Calculated properties

formula	symmetry	case	functional	remark	result
Co3CuAl4	P4/mmm	+1.2% uniaxial strain along [100]	r2SCAN	-	volume 11.7 Å^3/atom
KYIn2I6	R3	-	r2SCANh	-	computed smallest direct gap 3.474 eV
AlAsInP	No. 156	-1.5% [1-100] uniaxial strain	HSE06	-	computed band-gap energy 1.55 eV
CuFe2InTe4	No. 121	-	HSE06	-	net magnetization 0.00 μB/atom
Br2ClTi	No. 38	(100) in-plane biaxial strain of -1%	PBEsol+DMFT	-	largest persistent d-electron local moment in the paramagnet 0.546 μB; largest unscreened (instantaneous) d-shell local moment 1.440 μB; quasiparticle mass enhancement 1.652
Sn2TeO5	P-421c	-	MS-B86bl	-	computed smallest direct gap 1.181 eV
CdSSnTe	No. 123	under 2 GPa	PBEsol	-	DOS near E_F (about ±0.2 eV) 0.175 states/eV per atom; mean carrier speed at the Fermi energy 8.007 10⁵ m/s
Ca2Cu3Ga4Ni	No. 115	-	rVV10	doubtful: it includes the strain energy of another functional's geometry	heat of formation -0.33 eV atom⁻¹